trigonal InGaAlSb3 [P3m1] by SevenNet-l3i5 (machine-learned potential) → bulk modulus B_0 35 GPa
rhombohedral LiNbO3 [R3c] by PBEsol (remark: doubtful: it includes the strain energy of another functional's geometry) → ΔE relative to R-3c -23.60 meV atom⁻¹
trigonal Ga2NP [P-3m1], external pressure of 1.5 GPa by rev-vdW-DF2 → DOS within ~0.2 eV of E_F 0.253 states/eV per atom
SrLa [P-6m2] by AM05 → ΔH_f 0.11 eV atom⁻¹
TiSiC2 [R3m], +1.6% uniaxial strain along [0001], other dimensions held by HSE06+D3(BJ) → theoretical band gap 2.01 eV
cubic K2HgNiF6 [Fm-3m] by PBE+U → magnetization M 0.00 μB/atom
Zr3Ti4N7 [Immm] by PBE → DOS within ~0.4 eV of E_F 0.399 states/eV per atom
BaTi2SnO6 [Fm-3m], on the lattice of PbTi2SnO6 by PBEsol → theoretical smallest valence-to-conduction band gap at the same k-point 1.524 eV